EuGa2Te4 (space group Cccm) was studied in r2SCAN+rVV10, where its abs(C_Q) for Ga equals 4.18 MHz and its maximum gallium nuclear quadrupole resonance (NQR) frequency equals 2.23 MHz. Within r²SCAN, Co8Pt3 (space group C2/m) is found to have a slope of ln(magnetic moment) vs. ln(volume) of 0.45 and a bulk modulus under hydrostatic loading of 217 GPa. Within r2SCAN+rVV10 shifted to the HSE06 gap, C10H8F3NO3S (space group P2_1) is found to have a n_b(589 nm) of 1.67, a refractive index n at 32° from [100] (λ = 589 nm) of 1.68 and a n (λ = 589 nm, E at 24° to c) of 1.81. InAsSe3 (space group C2/m) was studied in r2SCAN+rVV10, where its single-crystal elastic constant C11 equals 18.2 GPa, its single-crystal elastic constant C12 equals 8.4 GPa, its single-crystal elastic constant C13 equals 17.0 GPa, its single-crystal elastic constant C22 equals 108 GPa, its single-crystal elastic constant C23 equals 9.7 GPa and its single-crystal elastic constant C33 equals 19.7 GPa. Within r²SCAN, MnRh2Se4 (space group Fd-3m) is found to have a mean net atomic charge of Mn from Bader analysis of 1.08 e, a mean net atomic charge of Rh from Bader analysis of 0.38 e and a mean net atomic charge of Se from Bader analysis of -0.46 e. La7OsBr12 (space group R-3) was studied in r2SCAN+rVV10, where its in-plane (ab) electron effective mass equals 5.9 m0 and its c-axis electron effective mass equals 0.24 m0. FeNi3As2 (space group P-1) was studied in r²SCAN, where its net magnetic moment μ equals 0.00 μ_B/atom. Within r²SCAN, Al2Ba6Mg (space group Immm) is found to have a calculated bandgap energy of 0.00 eV. Cl5CuK2Sn (space group Cmc2_1) was studied in r2SCAN+rVV10, where its mean net atomic charge of K from Bader analysis equals 0.86 e, its mean net atomic charge of Cu from Bader analysis equals 0.61 e, its mean net atomic charge of Sn from Bader analysis equals 1.30 e and its mean net atomic charge of Cl from Bader analysis equals -0.72 e. Within r2SCAN shifted to the HSE06 gap, CaSn2S3 (space group I4/mmm) is found to have a refractive index perpendicular to the c axis at 589 nm of 4.64 and a refractive index at 589 nm for light polarized along c of 4.14. Within r²SCAN, BaIr2Ni (space group R-3m) is found to have a mean net atomic charge of Ba from Bader analysis of 1.31 e, a mean net atomic charge of Ni from Bader analysis of 0.00 e and a mean net atomic charge of Ir from Bader analysis of -0.66 e. Ba2Ge4Mn5 (space group C2/m) was studied in r²SCAN, where its spontaneous magnetization equals 0.17 T and its spin polarization at the Fermi level equals 29 %. Mg2TiRh4Ge (space group P4/mmm) was studied in r²SCAN (remark: metallic, and in good metals electrons carry most of the heat), where its ratio of bulk modulus to shear modulus equals 2.29, its v_l equals 5.79 km s⁻¹, its transverse speed of sound equals 3.04 km s⁻¹, its average sound velocity equals 3.40 km s⁻¹, its characteristic Debye temperature Θ equals 418 K and its amorphous limit of the lattice thermal conductivity equals 1.1 W/(m K). Ba2O6YZr (space group Fm-3m) was studied in r²SCAN, where its ħω_p (intraband, unscreened) equals 1.88 eV, its position of the lowest plasmon resonance equals 1.06 eV, its energy width of the transparent range above the plasmon equals 4.43 eV, its total solar absorptance of an opaque surface equals 83 %, its luminous transmittance of a 10 nm thick film equals 96 % and its mean ε2 over 800–2500 nm (interband only, no Drude term) equals 0.53. AuPd7Se2 (space group I4/mmm) was studied in r²SCAN, where its real part of the dielectric constant at a wavelength of 633 nm equals -4.0 and its imaginary part of the dielectric constant at a wavelength of 633 nm equals 22. Nb2PdTa (space group Cmmm) was studied in r²SCAN, where its abs(C_Q) for Nb equals 33.2 MHz, its maximum niobium nuclear quadrupole resonance (NQR) frequency equals 5.52 MHz, its V_zz(Pd) equals -4.65 ×10²¹ V/m², its Pd-site field-gradient asymmetry parameter equals 0.05, its abs(C_Q) for Pd equals 74.2 MHz and its maximum palladium nuclear quadrupole resonance (NQR) frequency equals 22.2 MHz. Within r²SCAN, MoNi2Pt2 (space group C2/m) is found to have a PDOS(E_F) of molybdenum 4d orbitals per eV per atom of Mo of 0.87, a PDOS(E_F) of nickel 3d orbitals per eV per atom of Ni of 0.78 and a PDOS(E_F) of platinum 5d orbitals per eV per atom of Pt of 0.53. Within r²SCAN, Ti4Ir2Pd3 (space group C2/m) is found to have a N(E_F) with SOC of 0.79 per eV per atom. Within r²SCAN, La2Pd4Sn3Ge (space group P-4m2) is found to have a Bader volume averaged over La sites of 23.2 Å3, a Bader volume averaged over Pd sites of 22.1 Å3, a Bader volume averaged over Sn sites of 22.0 Å3 and a Bader volume averaged over Ge sites of 19.7 Å3. AlBiGeO5 (space group Pbam) was studied in r²SCAN, where its pressure derivative of the band gap equals -9.0 meV/GPa, its calculated volume deformation potential of the band gap a_V equals 1.58 eV, its calculated direct-gap volume deformation potential a_V equals 1.58 eV and its bulk modulus under hydrostatic loading equals 175 GPa. Within r²SCAN, BCuRh2 (space group Cmcm) is found to have a formation energy per atom of -0.25 eV per atom. Within r2SCAN+U, Cr2O12Se4Sr (space group P2/m) is found to have a mean net atomic charge of Sr from Bader analysis of 1.72 e, a mean net atomic charge of Cr from Bader analysis of 1.93 e, a mean net atomic charge of Se from Bader analysis of 2.09 e and a mean net atomic charge of O from Bader analysis of -1.16 e. C2PSTi4 (space group P-6m2) was studied in r²SCAN, where its reflectance at 450 nm equals 43 %, its reflectance at 550 nm equals 45 %, its reflectance at 633 nm equals 50 % and its reflectance at 650 nm equals 49 %. AlAuTe (space group C2/m) was studied in r2SCAN+rVV10, where its band center ε_5p − E_F of occupied Te states equals -3.59 eV.